compound  symmetry  method  atomic volume [Å³ per atom]
HgZnTe2  I-42d  r2SCAN meta-GGA  31.8